DFT results

| Compound | Space group | Theory | Remark | Result |
|---|---|---|---|---|
| Pnnm FeAs2(010) on Pnma LaYO3(110), fit 2 | - | r2SCAN+rVV10 with HSE06 band edges | - | VBO (film − the substrate) 2.83 eV; CBO (film − the substrate) -2.20 eV |
| P212121 As2O5(101) on P63/mmc BN(0001) | - | r2SCAN+rVV10 with HSE06 band edges | - | VBO (film − the substrate) -2.36 eV; CBO (film − the substrate) -4.09 eV |
| Pm-3m ZrRh3(110) on P213 PdGa(110) | - | r2SCAN+rVV10 | - | interface separation energy 4.19 J m-2; shortest distance across the interface 2.42 Å; Φ(film) − Φ(substrate) 0.0808 eV |
| orthorhombic platinum silicide (011)/cubic YPt3 (100) | - | r2SCAN+rVV10 | - | interface separation energy 3.90 J m-2; shortest distance across the interface 2.28 Å; Φ(film) − Φ(substrate) -0.324 eV |
| cubic rubidium hexachloroplumbate (100) with a trigonal cadmium metaarsenate (10-10) overlayer | - | r2SCAN+rVV10 with HSE06 band edges | - | VBO (film − the substrate) -3.02 eV; CBO (film − the substrate) -1.07 eV |
| tetragonal Ti5Si4 (001)/cubic lanthanum phosphide (100) | - | r2SCAN+rVV10 | this method failed a lab check: work of separation | interface separation energy 1.85 J m-2 |
| orthorhombic YCuS2 (100) with a tetragonal copper indium sulfide (101) overlayer | - | r2SCAN+rVV10 with HSE06 band edges | - | VBO (film − the substrate) 0.645 eV; CBO (film − the substrate) -0.818 eV |
| InAlAs2 (001) contacted by nickel disilicide | - | r²SCAN | - | specific interface energy γi 1.23 J m-2 |
| tetragonal Zr5Te4 (110)/hexagonal lanthanum (0001) | - | r2SCAN+rVV10 | - | interface separation energy 1.53 J m-2; shortest distance across the interface 3.07 Å; Φ(film) − Φ(substrate) 0.200 eV |
| rhombohedral trinickel diselenide (10-11) deposited on tetragonal lanthanum oxychloride (001) | - | r2SCAN+rVV10 with HSE06 band edges | this method failed a lab check: a barrier's change between two metals on one substrate | electron Schottky barrier 1.85 eV; hole Schottky barrier 3.75 eV |
| rhombohedral yttrium oxyfluoride (0001) with a trigonal hafnium diselenide (0001) overlayer | - | r2SCAN+rVV10 with HSE06 band edges | - | VBO (film − the substrate) 1.17 eV; CBO (film − the substrate) -4.49 eV |
| orthorhombic gadolinium orthogallate (001) with a cubic zinc sulfide (110) overlayer, coincidence cell 2 | - | r2SCAN+rVV10 with HSE06 band edges | 4f levels left out | VBO (film − the substrate) 1.74 eV; CBO (film − the substrate) -0.678 eV |
| cubic aluminum (111)/tetragonal dinickel boride (101) | - | r2SCAN+rVV10 | - | interface separation energy 4.07 J m-2; shortest distance across the interface 2.23 Å; Φ(film) − Φ(substrate) -0.864 eV |
| Sr2Ti2Sb2OF2 | No. 139 | r²SCAN | - | adhesion work on the Al(001) surface (r2SCAN meta-GGA) 1.57 J m-2; wetting ratio Wad/2γ with Al(001) (r²SCAN) 0.73 |
| silicon (111) contacted by magnesium | - | r²SCAN | - | specific interface energy γi 0.419 J m-2 |
| titanium disilicide (021) (Cmcm) deposited on rhombohedral Ca2AsI (0001) | - | r2SCAN+rVV10 with HSE06 band edges | this method failed a lab check: a barrier's change between two metals on one substrate | electron Schottky barrier 1.32 eV; hole Schottky barrier 0.779 eV |
| hexagonal SrAg5 (10-10)/monoclinic alumina (100) | - | r2SCAN+rVV10 | this method failed a lab check: work of separation | interface separation energy 0.733 J m-2 |
| cubic silver chloride (110) with a cubic SiGe (110) overlayer | - | r2SCAN+rVV10 with HSE06 band edges | - | VBO (film − the substrate) 2.07 eV; CBO (film − the substrate) 0.717 eV |
| Im-3m Na(100) on C2/m TiO(20-1) | - | r2SCAN+rVV10 | - | interface separation energy 0.790 J m-2; shortest distance across the interface 2.36 Å; Φ(film) − Φ(substrate) 0.138 eV |
| hexagonal magnesium (0001)/hexagonal trititanium aluminide (0001) | - | r2SCAN+rVV10 | - | interface separation energy 2.41 J m-2; shortest distance across the interface 2.66 Å; Φ(film) − Φ(substrate) -0.475 eV |
| cubic nickel (100)/rhombohedral lithium niobate (11-20) | - | r2SCAN+rVV10 | - | shortest distance across the interface 1.89 Å |
| P63/mmc C(0001) on I41/amd YVO4(100) | - | r2SCAN+rVV10 with HSE06 band edges | this method failed a lab check: a barrier's change between two metals on one substrate | electron Schottky barrier 0.457 eV; hole Schottky barrier 4.00 eV |
| orthorhombic AlGaN2 (100) [wurtzite (11-20)] with a cubic lithium bromide (110) overlayer | - | r2SCAN+rVV10 with HSE06 band edges | - | VBO (film − the substrate) -1.04 eV; CBO (film − the substrate) 0.701 eV |
| tetragonal barium peroxide (001)/tetragonal CZTS (001), coincidence cell 2 | - | r2SCAN+rVV10 | - | interface separation energy 0.652 J m-2; shortest distance across the interface 2.00 Å; interface dipole Δ -1.43 eV |